DFT results

The (1 0 0) face of ThAsS (P4/nmm) (slab thickness = 4.0 Å) was studied in DFT-r2SCAN, where its specific surface energy equals 0.86 J/m2. The (001) surface of CaPtGa2 (Cmcm) (13.8 Å film) was studied in PET-OMAD-S (machine-learned potential), where its specific surface energy equals 1.10 J/m2. Within DFT-PBEsol, the (1 0 0) face of Co₃Pd intermetallic (I4/mmm) (slab thickness = 5.4 Å) is found to have a specific surface energy of 2.63 J/m2. The (0 1 0) face of ZrPt₄Pd intermetallic (Cmcm) (slab thickness = 5.9 Å) was studied in r2SCAN+SOC (remark: doubtful: it includes the strain energy of another functional's geometry), where its specific surface energy equals 2.33 J/m2. Within DFT-HSE06, the (11-20) face of zirconium palladium oxide (ZrPd₂O₆) (P-31m) (slab thickness = 5.1 Å) is found to have a specific surface energy of 1.47 J/m2. Within PET-MAD-S 1.6 (machine-learned potential), the (001) surface of Mo (Pm-3n) (5.6 Å film) is found to have a specific surface energy of 3.01 J/m2. Measurements on Mo (bcc, Im-3m) find a mean surface energy of 2.2 J/m². The (11-20) face of ZrYHCl (R3m) (slab thickness = 3.5 Å) was studied in optB88-vdW (remark: doubtful: it includes the strain energy of another functional's geometry), where its specific surface energy equals 1.06 J/m2. Within MACE-MPA-0 (machine-learned potential), the (100) surface of GaAlN2 (Pca21) (10.9 Å film) is found to have a specific surface energy of 1.75 J/m2. The (1 0 0) face of W₄Mo₄Cr intermetallic (Fmmm) (slab thickness = 8.8 Å) was studied in PET-OMat-S (machine-learned potential), where its specific surface energy equals 2.98 J/m2. Within DFT-r2SCAN, the (0 0 1) face of potassium arsenide (KAs) (P2₁2₁2₁) (slab thickness = 5.8 Å) is found to have a specific surface energy of 0.23 J/m2. Within DFT-HSE06, the (1 0 0) face of rubidium strontium tin telluride (Rb₂SrSnTe₄) (I-42m) (slab thickness = 13.0 Å) is found to have a specific surface energy of 0.17 J/m2. The (1 1 0) face of CuZnBi intermetallic (F-43m) (slab thickness = 10.9 Å) was studied in r2SCAN+SOC (remark: doubtful: it includes the strain energy of another functional's geometry), where its specific surface energy equals 0.53 J/m2. The (1 1 0) face of Fe₅CoPt₄ intermetallic (Pmmm) (slab thickness = 8.6 Å) was studied in DFT-PBEsol, where its specific surface energy equals 2.14 J/m2. Within r2SCAN+D3(BJ)-ATM, the (10-10) face of tantalum tungsten nitride (TaWN) (P31m) (slab thickness = 13.5 Å) is found to have a specific surface energy of 2.92 J/m2. The (0 1 0) face of ordered Cd₀.₈Hg₀.₂S₀.₈Se₀.₂ (Imm2) (slab thickness = 4.2 Å) was studied in HISS (remark: doubtful: it includes the strain energy of another functional's geometry), where its specific surface energy equals 0.31 J/m2. Within DFT-PBEsol, the (10-11) face of Fe₂Ir₃ intermetallic (R-3m) (slab thickness = 4.6 Å) is found to have a specific surface energy of 3.04 J/m2. The (1 0 0) face of Nb₆WPd intermetallic (I4/mmm) (slab thickness = 9.2 Å) was studied in MACE-MPA-0 (machine-learned potential), where its specific surface energy equals 2.09 J/m2. The (101) surface of RhPt5Pd4 (P4/mmm) (10.9 Å film) was studied in r2SCAN+SOC (remark: doubtful: it includes the strain energy of another functional's geometry), where its specific surface energy equals 2.00 J/m2. Within DFT (LDA), the (1 0 0) face of MgYAl₄ intermetallic (Immm) (slab thickness = 8.9 Å) (remark: doubtful: it includes the strain energy of another functional's geometry) is found to have a specific surface energy of 1.23 J/m2. The (1 0 0) face of ordered Sn₀.₈Ge₀.₂Te (I4) (slab thickness = 19.7 Å) was studied in DFT-HSE06, where its specific surface energy equals 0.19 J/m2. Within r2SCAN+rVV10, the (11-20) surface of NbIrCo (P63/mmc) (8.4 Å film) (remark: doubtful: it includes the strain energy of another functional's geometry) is found to have a specific surface energy of 2.86 J/m2. The (1 1 0) face of Pt₄CuGa intermetallic (C2/m) (slab thickness = 10.8 Å) was studied in HISS (remark: doubtful: it includes the strain energy of another functional's geometry), where its specific surface energy equals 1.81 J/m2. The (101) surface of W6Mo (I4/mmm) (9.4 Å film) was studied in r2SCAN+SOC (remark: doubtful: it includes the strain energy of another functional's geometry), where its specific surface energy equals 4.19 J/m2. The (001) surface of Ni5Ga6 (Immm) (17.8 Å film) was studied in DFT-PBEsol, where its specific surface energy equals 1.36 J/m2. The (1 1 1) face of L12 Al₃Ti (Pm-3m) (slab thickness = 11.4 Å) was studied in DFT (LDA) (remark: doubtful: it includes the strain energy of another functional's geometry), where its specific surface energy equals 1.18 J/m2. Within N12, the (0 0 1) face of Ti₃SiC (Pnma) (slab thickness = 5.9 Å) (remark: doubtful: it includes the strain energy of another functional's geometry) is found to have a specific surface energy of 2.69 J/m2. Within HISS, the (10-10) face of magnesium rhodium aluminum silicide (Mg₃RhAl₃Si₂) (P-62m) (slab thickness = 17.4 Å) (remark: doubtful: it includes the strain energy of another functional's geometry) is found to have a specific surface energy of 1.02 J/m2. Within MEAM (force field), the (11-20) surface of Pt3Ni5 (R3m) (5.3 Å film) is found to have a specific surface energy of 1.97 J/m2. Within DFT-r2SCAN, the (0001) surface of Li2NiO2 (P-3m1) (9.9 Å film) is found to have a specific surface energy of 0.51 J/m2. Within HISS, the (11-20) face of Au₂SnBi intermetallic (P-6m2) (slab thickness = 8.9 Å) (remark: doubtful: it includes the strain energy of another functional's geometry) is found to have a specific surface energy of 0.58 J/m2. Within BEEF-vdW, the (0 0 1) face of Fe₄Pt₃Pd₂ intermetallic (C2/m) (slab thickness = 7.7 Å) (remark: doubtful: it includes the strain energy of another functional's geometry) is found to have a specific surface energy of 1.95 J/m2. Within HSEsol, the (110) surface of CV2 (Pbcn) (3.5 Å film) (remark: doubtful: it includes the strain energy of another functional's geometry) is found to have a specific surface energy of 3.07 J/m2.